HSE06 on r2SCAN geometries run on a-GaZnO (Ga:Zn = 5:1), O atom (bonded to 2 Ga and 1 Zn; 3.17 Å from the defect) at interstitial H (charge +1; as a hydroxyl; nearest metals Ga at 2.4 Å, Ga at 2.5 Å, Ga at 2.5 Å, Zn at 3.0 Å and Ga at 3.1 Å) (remark: such values missed their lab check; a learned potential made the glass; the sign means little, as η is near 1) finished: ¹⁷O quadrupole coupling constant (C_Q) = 4.74 MHz
r²SCAN run on an As vacancy near the interface of HfO2 on Ga-terminated GaAs(001), 1.8 Å into the GaAs from interface 1, the upper cation-terminated (001) face of GaAs against HfO2, at a site bonded to 4 Ga (remark: one site in one model; one charge is only metastable; the defect moves or rebonds away from this site; not converged with the cell's size; the same calculation in HSE06 missed its lab check) finished: trap energy E_T − E_V for the -3/-4 transition, with respect to the GaAs valence band = 1.94 eV
r2SCAN ΔSCF on r2SCAN+rVV10 geometries run on adsorbate-free (111) surface of CoSi2 with Si/Co/Si as its top three atomic layers, Ru atom (bonded to 4 O, and to Co of the surface) of intact adsorbed RuO4, coverage 0.91 per nm² (remark: its lab check passed, but had no case like this; partly dissociated, with a bond stretched by over 18%; may be in another magnetic state; its calibration, in a metal, may not carry over; at best metastable, as a reacted form is lower; a bond of the surface opens; less sure for a transition metal in a compound) finished: E_B(Ru 3d5/2) (E_F = 0, calibrated to one experimental line) = 280.04 eV
HSE06 run on monoclinic hafnium(IV) oxide [No. 14], defect pair of a calcium substitutional on hafnium and a sulfur substitutional on oxygen (Ca_Hf–S_O), charge +1, spin 1/2, on the O site with 3 Hf at a mean 2.08 Å, about C1 symmetry, nucleus: Hf with 6 O at 2.02 to 2.20 Å and 1 S at 2.50 Å, 2.5 Å from the atom with the most spin (remark: this charge is never the stable one; the isotropic part lacks core polarization) finished: smallest-magnitude principal value of the ¹⁷⁷Hf hyperfine tensor = -8.93 MHz, intermediate-magnitude principal value of the ¹⁷⁷Hf hyperfine tensor = -10.5 MHz, ¹⁷⁷Hf A-tensor eigenvalue of largest magnitude = -11.7 MHz
r2SCAN on HSE06 geometries run on 4H-carborundum, defect pair of a scandium substitutional on silicon and a carbon interstitial (Sc_Si–C_i), 4H polytype, charge 0, spin 1/2, on the quasi-cubic site of Si, about Cs symmetry, nucleus: C with 3 Si at 1.81 to 1.83 Å and 1 Sc at 2.11 Å, 3.03 Å from the atom with the most spin finished: Voronoi spin population of the atom = 0.037 electrons
HSE06-D3(BJ)//r2SCAN+rVV10 run on bare Si(100) surface, p(2×2) buckled-dimer reconstruction, reaction SiH2(NHtBu)2 → SiH2(NHtBu)* + NHtBu* (dissociative adsorption), 1.18 nm² cell (remark: not checked against measurements) finished: reactant adsorption energy (negative if bound) = -2.20 eV, reaction energy ΔE_r with respect to the isolated reactants = -2.77 eV, reaction energy from the separated reactants to the product, at the best site found = -3.29 eV
optB88-vdW//rev-vdW-DF2 run on CH2CO on the mixed aluminum/ruthenium-terminated RuAl (110) surface (remark: the same calculation in rev-vdW-DF2 missed its lab check; some starts fell apart, so it may be short-lived) finished: binding energy to the surface (negative if bound) = -2.06 eV, ΔE_f (vs. CH4(g), H2O(g), H2(g)) = 1.72 eV
HSE06 run on carbon [No. 227], defect pair of a substitutional sulfur dopant and a substitutional sulfur dopant (S_C–S_C), charge -1, spin 1/2, about Cs symmetry, nucleus: C with 3 C at 1.50 to 1.52 Å and 1 S at 1.78 Å, 1.78 Å from the atom with the most spin, mean of 2 alike finished: smallest-magnitude principal component of the carbon-13 HFC tensor = 16.0 MHz, intermediate-magnitude principal value of the ¹³C hyperfine tensor = 17.1 MHz, largest-magnitude principal value of the ¹³C hyperfine tensor = 27.2 MHz, core spin-polarisation contribution to the ¹³C Fermi contact term = -2.54 MHz
PBEsol on HSE06 geometries run on wurtzite aluminium nitride, defect pair of a calcium substitutional on aluminum and a silicon substitutional on aluminum (Ca_Al–Si_Al), charge +1, spin 1/2, about C1 symmetry, nucleus: N with 3 Al at 1.90 to 1.94 Å and 1 Ca at 2.22 Å, with the most spin finished: ¹⁴N isotropic hyperfine coupling constant = 15.5 MHz, nitrogen-14 anisotropic hyperfine parameter (A∥ − a)/2 = 25.7 MHz, ¹⁴N quadrupole coupling constant e²qQ/h = 3.31 MHz, Voronoi spin population of the atom = 0.545 electrons
rev-vdW-DF2 run on SiH3/N(CH3)2-covered tetragonal WSi2(112) (Si-terminated, 4.0 N(CH3)2/nm²), 1.24 nm² cell (remark: this method missed its lab check on clean surfaces) finished: E_f (vs. SiH4(g), H2(g)) = -0.42 eV
HSE06 on r2SCAN geometries run on a-InZnO (In:Zn = 1:2), O atom (neighbours In at 2.06 Å (which has 4 O), In at 2.15 Å (6 O), In at 2.29 Å (6 O); 2.64 Å from the defect) at interstitial H (charge -1; as H on metal; nearest metals Zn at 1.8 Å, In at 2.0 Å, In at 2.1 Å, Zn at 2.9 Å and Zn at 2.9 Å) (remark: such values missed their lab check; a learned potential made the glass; usually not the lowest form at this charge; includes a lasting rearrangement of the glass) finished: ¹⁷O quadrupole coupling constant (C_Q) = 5.17 MHz, quadrupole asymmetry parameter η = 0.47
r²SCAN run on wurtzite-type Al0.67Sc0.33N with magnesium substituted on 2.08% and silicon on 2.08% of the cation sites, stress-free, one quasi-random Al30Sc16SiMgN48 cell (remark: not checked against measurements) finished: a-axis lattice parameter = 3.264 Å, cell parameter c = 5.019 Å